| crystal | space group | case | method | remark | result | measured |
|---|---|---|---|---|---|---|
| (10-10)-oriented wurtzite LiCl surface | - | 13.6 Å film | DFT (PBE) | - | mean nearest-neighbour distance 2.340 Å; geometric slab thickness excluding atomic radii 11.48 Å; shortest interatomic distance 2.258 Å | - |
| (001)-oriented CoWP surface | Pnma | 13.4 Å film | DFT (r2SCAN) | - | average DOS within approximately ±0.2 eV of the Fermi level 0.597 states/eV per atom | - |
| (10-11)-oriented hcp Y surface | P63/mmc | 5.4 Å film | MACE-MPA-0 (machine-learned potential) | - | surface energy σ 0.81 J m-2 | - |
| NiPdSi2 | Pmn21 | - | AM05 | doubtful: it includes the strain energy of another functional's geometry | E_form -0.54 eV per atom | - |
| (010)-oriented InGaAsP surface | Pmc21 | 21.5 Å film | AM05 | - | computed lowest direct band-gap energy E_dir 0.661 eV | - |
| PtPI | P3m1 | isolated sheet, 1 layer | PBE+D3(BJ) | - | E_form -0.05 eV per atom | - |
| Sn2TiSiO8 | Pm | - | rigid-ion Morse (force field) | doubtful: the cell and its end members may not have kept one structure | mixing energy relative to SnSiO4 and SnTiO4 in the Pmn21 structure 7.547 meV atom⁻¹ | - |
| SnSi4CGe4 | Cm | point defect V_Si⁰ (site 3 of 4), 30-atom cell, from the pure elements | DFT (LDA) | doubtful: it includes the strain energy of another functional's geometry | formation energy 1.07 eV | - |
| PtPd5Si3 | Amm2 | point defect V_Pd⁰ (site 2 of 3), 36-atom cell | DFT (PBE) | - | average DOS within approximately ±0.4 eV of the Fermi level 0.226 states/eV per atom | - |
| ordered Sc0.25Al0.75N | P3m1 | - | hybrid DFT (HSE06) | - | computed energy band gap 4.27 eV | - |
| VOCl | Pmmn | - | DFT (LDA) | doubtful: it includes the strain energy of another functional's geometry | E_form -2.04 eV per atom | formation enthalpy -607 kJ/mol, or -2.097 eV/atom (298.15 K) |
| NiAsO3 | R3m | - | PET-OMat-S (machine-learned potential) | - | atomic volume 13.6 Å3/atom | - |
| MoReS2Te2 | Imm2 | point defect V_S⁰ (next to 2 Mo and 1 Re), 24-atom cell | AM05 | - | average DOS within approximately ±0.4 eV of the Fermi level 0.422 states/eV per atom | - |
| tiemannite (HgSe) | - | (110) face, 8.8 Å film | r2SCAN+D3(BJ) | doubtful: it includes the strain energy of another functional's geometry | surface energy σ 0.28 J m-2 | - |
| Ag | Im-3m | - | DFT (PBE) | - | average DOS within approximately ±0.4 eV of the Fermi level 0.273 states/eV per atom | - |
| Al4As3P | Pm | - | DFT (PBE) | - | isotropic aggregate VP 5.959 km s⁻¹; speed of sound (shear waves, polycrystal) 3.409 km s⁻¹; Debye temperature from elastic wave velocities 392.5 K | - |